LaIr<sub>5</sub> (Imma) by DFT (r2SCAN) => signed spin polarisation of the current (majority +, minority −) 0.00 %, lowest plasma frequency ω<sub>p</sub> along any direction 2.63 eV, maximum plasma frequency over all directions 2.77 eV, resistivity–mean free path product 17.7 10⁻¹⁶ Ω m², minimum ρλ over the transport axes 16.7 10⁻¹⁶ Ω m², resistivity scaling figure of merit ρ<sub>0</sub> × λ (worst axis) 18.4 10⁻¹⁶ Ω m²
LaCu<sub>31</sub>O<sub>48</sub> (R3) by r2SCAN+U => D<sub>calc</sub> 6.21 g cm⁻³, decomposition energy (negative if stable) 195 meV atom⁻¹
Ca<sub>4</sub>Cd<sub>2</sub>As<sub>2</sub>Te<sub>3</sub> (P-3m1) by r2SCAN+rVV10 => compression modulus 48 GPa
Co<sub>2</sub>ZrIn (Fm-3m), (110) facet by DFT (r2SCAN) (remark: on (110), with the saddle 0.33 eV below the gas) => ΔE‡_diss from NH<sub>3</sub>(g) (r²SCAN) 0.00 eV
Ca<sub>10</sub>(O<sub>2</sub>)(PO<sub>4</sub>)<sub>6</sub> (P1) by DD-r2SCANH => calculated band gap 6.81 eV
NiRh3SbO8 (R-3m) by r2SCAN+U => compression modulus 108 GPa
La<sub>24</sub>MnPdCu<sub>22</sub>Bi<sub>32</sub> (I-4) by r2SCAN+rVV10 (remark: with spin-orbit coupling) => decomposition energy (negative if stable) 44 meV atom⁻¹
Nb<sub>3</sub>PbC<sub>2</sub>S<sub>2</sub> (R-3m) by DFT (r2SCAN) => formation enthalpy -0.81 eV per atom
ordered Ga<sub>0.5</sub>Al<sub>1.5</sub>O<sub>3</sub> (R3) by DFT (r2SCAN) => D<sub>calc</sub> 4.67 g cm⁻³, decomposition energy (negative if stable) 10 meV atom⁻¹, atomization energy per atom 6.06 eV per atom
Cd2Zn4(NH2)3F9 (Cmc21), (110) surface by DFT (r2SCAN) => ionization potential 6.53 eV
SiC (P21) by r2SCANh => calculated band gap 3.31 eV [lab value: SiC (2H): band gap = 3.33 eV (low temperature)]
ZnNb<sub>7</sub>S<sub>16</sub> (P2/c) by r2SCAN+rVV10 => formation enthalpy -1.06 eV per atom
Ti<sub>2</sub>Ge (P6<sub>3</sub>/mmc), species: O2 by DFT (r2SCAN) => energy liberated on incorporation of O<sub>2</sub> 11.83 eV per molecule, gravimetric O<sub>2</sub> uptake in the first step 1.4 %
CsMg<sub>4</sub>B<sub>3</sub>N<sub>6</sub> (P-1), element: Cs by r2SCAN, harmonic => lowest Γ-point optical phonon frequency (r2SCAN, negative if imaginary) 33 cm-1, highest optical phonon frequency at the Gamma point calculated with r2SCAN without LO/TO splitting 1760 cm-1, lowest cell-doubling phonon frequency (r2SCAN, negative if imaginary) 15 cm-1, r2SCAN most negative phonon frequency (0 if no imaginary modes) 0 cm-1, highest phonon frequency calculated with r2SCAN 1869 cm-1, centre of gravity of the r²SCAN vibrational density of states 505 cm-1
Rb<sub>5</sub>Na<sub>2</sub>Ag<sub>8</sub>V<sub>5</sub>O<sub>20</sub> (I-4), (120) facet, against: CdTe by r2SCAN+rVV10 => E<sub>vac</sub> − E<sub>VBM</sub> (semilocal DFT) 5.38 eV, E<sub>vac</sub> − E<sub>CBM</sub> (semilocal DFT) 3.48 eV
ordered In<sub>0.5</sub>Al<sub>0.5</sub>O (R-3m) by hybrid DFT (HSE06) => calculated band gap 0.00 eV